| Compound | Space group | Case | Functional | Remark | Result |
|---|---|---|---|---|---|
| NaScO2 | R-3m | temperature: 300, grain: 20 | Boltzmann equation in PET-MAD, on a structure that the potential relaxed and DFT didn't | - | off-diagonal fraction κOD/κL at 300 K (phonon Boltzmann transport, MLFF) 2 %; MLIP-BTE ratio of four-phonon to total scattering for heat-conducting modes at T = 300 K 11 %; mean free path above which phonons carry half of the heat at 300 K (Boltzmann transport, machine-learned potential) 13.5 nm; orientationally averaged lattice thermal conductivity κ_lat with grain-boundary scattering (d = 20 nm, T = 300 K, ML potential, BTE) 6.38 W/mK |
| Nb₃Os | P4/mmm, tetragonal | - | DFT (r2SCAN) | - | electrical resistivity at 300 K 6.8 micro-ohm cm |
| Sr₂GaNbO₆ | Fm3̄m, cubic | - | DFT (r2SCAN) | - | ρ_calc 5.86 g/cm3; E_compound − E_competing phases -25 meV atom⁻¹; energy of cohesion 5.96 eV atom⁻¹ |
| NbNiTe₂ | Pmna, orthorhombic | - | DFT (r2SCAN) | - | ρ_calc 7.09 g/cm3; E_compound − E_competing phases -32 meV atom⁻¹; energy of cohesion 4.40 eV atom⁻¹; density of states at the Fermi energy 0.52 per eV per atom |
| NaSrBN₂ | Aem2, orthorhombic | - | DFT (r2SCAN) | - | static k value 9.1 |
| Sr₂TaSbO₆ | C2/m, monoclinic | - | DFT (r2SCAN) | without LO-TO splitting | ω_max(Γ) 753 cm^-1 |
| KCuMnSe₂ | I4̄m2, tetragonal | - | hybrid DFT (HSE06) | - | theoretical minimum direct energy gap 2.70 eV |
| Li₂CdZnP₂ | P4̄m2, tetragonal | - | DFT (r2SCAN) | - | ρ_calc 4.10 g/cm3; E_compound − E_competing phases 12 meV atom⁻¹; energy of cohesion 2.68 eV atom⁻¹ |
| magnesite (MgCO3) | R-3c | - | DD-RSH-CAM | - | theoretical electronic band gap 10.20 eV |
| Na₃Au | Fm3̄m, cubic | - | DFT (r2SCAN) | - | cell volume per atom 23.8 Å³ per atom |
| Li₂GeN₂ | P3̄m1, trigonal | - | DFT (r2SCAN) | - | formation energy -0.32 eV atom⁻¹ |
| Ag₂SrO₂ | I4₁/amd, tetragonal | - | DFT (r2SCAN) | - | cell volume per atom 16.7 Å³ per atom |
| MgS₂ | Pnma, orthorhombic | - | time-dependent r2SCAN | - | TDDFT principal electron energy-loss peak position 19.0 eV |
| KBePO4 | Pna21 | - | hybrid DFT (HSE06) | - | theoretical electronic band gap 7.32 eV |
| TiCuZn₂ | P4/mmm, tetragonal | - | r2SCAN+rVV10 | - | maximum on-site magnetic moment 1.15 μB; magnetisation μ0M 0.00 T; magnitude of the spin polarisation of the Fermi-level density of states 0.0 %; energy advantage of parallel spin alignment over the best alternative arrangement -125.1 meV per magnetic atom |
| Ra₂TiO₄ | P2₁/c, monoclinic | - | hybrid DFT (HSE06) | - | formation energy -3.01 eV atom⁻¹ |
| NaNbN₂ | Fd3̄m, cubic | - | r2SCAN+rVV10 | - | theoretical electronic band gap 0.13 eV |
| MgRuGe | I4mm, tetragonal | - | r2SCAN+rVV10 | - | formation energy -0.33 eV atom⁻¹ |
| CaCd₂P₂ | P3̄m1, trigonal | - | r2SCAN+rVV10 | - | net spin moment 0.00 μB per atom |
| PbPtO₃ | Fd3̄m, cubic | - | DFT (r2SCAN) | - | formation energy -0.83 eV atom⁻¹ |
| Li₃Be₂Si₂ | R3̄m, rhombohedral | - | DFT (r2SCAN) | - | theoretical electronic band gap 0.00 eV |
| Zr4PdCd | P4/mmm | - | DFT (r2SCAN) | - | net spin moment 0.00 μB per atom |
| AcOBr | P4/nmm, tetragonal | - | hybrid DFT (HSE06) | - | theoretical electronic band gap 5.46 eV |
| Cd₃ZnGe₄O₁₂ | I4₁/a, tetragonal | - | DFT (r2SCAN) | - | VB1–VB2 splitting at the VBM 0.01 eV; closest approach in energy of the next band to the lowest conduction band in the vicinity of the CBM 2.67 eV; minimum VB1–VB2 splitting over states near the VBM 0.00 eV; energy separation between the CBM and the opposite-spin conduction band edge 0.00 eV; magnitude of the exchange splitting of the valence band edge 0.00 eV |
| Ba₃NbAs₃Se | Pnma, orthorhombic | - | hybrid DFT (HSE06) | - | theoretical electronic band gap 1.47 eV |
| BaTiO₃ | P4bm, tetragonal | - | DFT (r2SCAN) | - | net spin moment 0.00 μB per atom |
| Sr2CaC3S | P21 | - | BEEF-vdW | - | formation energy -0.70 eV atom⁻¹ |
| Ba₅Hf₅Ge₂S₁₉ | P2₁, monoclinic | - | r2SCAN+rVV10 | - | cell volume per atom 23.9 Å³ per atom |
| NbTe₄ | P4/mcc, tetragonal | wavelength: 633, thickness: 10 | DFT (r2SCAN) | - | minimum plasma frequency over polarization directions 1.91 eV; photon-energy span of the optically clear window above the lowest-lying plasmon mode 0.06 eV; reflectivity at 633 nm 43 %; negative of the ratio of the real to the imaginary part of the permittivity at 633 nm 0.00; L* 72; a* (CIE 1976 L*a*b*) -1 |
| KTeO₃ | Fm3̄m, cubic | - | DFT (r2SCAN) | - | static k value 108.8 |
| Tm(OH)₂Cl | P2₁/m, monoclinic | - | Boltzmann equation in r2SCAN+rVV10 | - | Tr(κL)/3 at 300 K from DFT (r2SCAN) and the Boltzmann transport equation 5.56 W/mK; minimum over directions of the lattice thermal conductivity κl at 300 K from r2SCAN Boltzmann transport 2.78 W/mK; relative coherence contribution to the lattice thermal conductivity at 300 K (BTE, r2SCAN) 5 %; mean fractional phonon linewidth ⟨Γ/ω⟩ at T = 300 K from vdW-corrected r²SCAN 5.0 %; κ_lat anisotropy (most conductive over least conductive direction) at T = 300 K in r2SCAN with a dispersion correction 3.1 |
| ordered In₀.₂₅Ga₀.₇₅ | R3̄m, rhombohedral | - | DFT (r2SCAN) | - | net spin moment 0.00 μB per atom |